Simulation summary

LAK gives MoSi2-type Ti2Pd (under uniaxial strain of +0.5% in the [001] direction) a DOS near E_F (about ±0.2 eV) of 0.591 states/eV per atom and an average electron speed at the Fermi level of 4.518 10⁵ m/s.
PBEsol gives Fe2Ni7 [P-31m, no. 162] a DOS near E_F (about ±0.2 eV) of 0.981 states/eV per atom, a spin polarisation near the Fermi level of -67.10 % and a largest atomic spin magnetic moment of 2.579 μ_B.
HSE12 gives Re2GaC [P6_3/mmc, no. 194] a DOS near E_F (about ±0.2 eV) of 0.388 states/eV per atom.
PBEsol gives Bi5CN4 [I4/m, no. 87] a DOS near E_F (about ±0.2 eV) of 0.169 states/eV per atom.
LDA gives FeMg6Ge2 [P-62m, no. 189] a DOS near E_F (about ±0.2 eV) of 0.448 states/eV per atom, a spin polarisation near the Fermi level of -13.57 % and a largest atomic spin magnetic moment of 1.714 μ_B.
v2-sregTM gives AgCO3 [R-3c, no. 167] a DOS near E_F (about ±0.2 eV) of 0.512 states/eV per atom.
r2SCAN gives FeMnNi3 [Cmcm] a DOS near E_F (about ±0.2 eV) of 0.495 states/eV per atom, a spin polarisation near the Fermi level of -41.57 % and a largest atomic spin magnetic moment of 3.730 μ_B.
PBEsol predicts that hexagonal NbB2 (+2.25% [1-100]/[11-20] shear strain) has a DOS near E_F (about ±0.2 eV) of 0.338 states/eV per atom, an average electron speed at the Fermi level of 8.210 10⁵ m/s, a strain energy of 3.650 meV atom⁻¹ and a shear component of the stress tensor of 5.662 GPa.
SCAN predicts that Ti2C [P-3m1] has a DOS near E_F (about ±0.2 eV) of 0.717 states/eV per atom and an average electron speed at the Fermi level of 2.683 10⁵ m/s.
vdW-DF3-opt2 gives 2H-TaS2 (under uniaxial strain of +2.4% in the [1-100] direction) a DOS near E_F (about ±0.2 eV) of 0.813 states/eV per atom, a strain energy of 5.842 meV atom⁻¹ and a σ_uniaxial (tensile > 0) of 4.130 GPa.
HSE06 predicts that MgLa2CoC [P4/mmm, no. 123] (pressure: 6 GPa) has a DOS near E_F (about ±0.2 eV) of 0.490 states/eV per atom.
rMS-RPBEl gives LaPtAu2 [C2/c, no. 15] (pressure: 3 GPa) a DOS near E_F (about ±0.2 eV) of 0.441 states/eV per atom.